1. wurtzite AlN (space group P63mc), Sr on Al's site, charge 0, spin 1/2, about Cs symmetry, nucleus: Al with 4 N at 1.85 to 1.90 Å, 1.9 Å from the atom with the most spin, mean of 2 alike: DD-PBE0 on HSE06 geometries (remark: the sign means little, as η is near 1) ²⁷Al nuclear quadrupole coupling constant (NQCC) 6.17 MHz